Calculations on Zn5LiCu8 (C2/m, no. 12) with r²SCAN+D3(BJ) (remark: doubtful: it includes the strain energy of another functional's geometry) yield a ΔE_mix vs. Immm Cu4Zn3 and Immm Cu4Li3 of -20.73 meV atom⁻¹. Calculations on ZnLi5Cu8 (C2/m, no. 12) with r²SCAN+D3(BJ) (remark: doubtful: it includes the strain energy of another functional's geometry) yield a ΔE_mix vs. Immm Cu4Zn3 and Immm Cu4Li3 of -21.45 meV atom⁻¹. With WC, we obtain for Zn3Li3Cu8 (C2/m, no. 12) (remark: doubtful: it includes the strain energy of another functional's geometry) a ΔE_mix vs. Immm Cu4Zn3 and Immm Cu4Li3 of -37.89 meV atom⁻¹.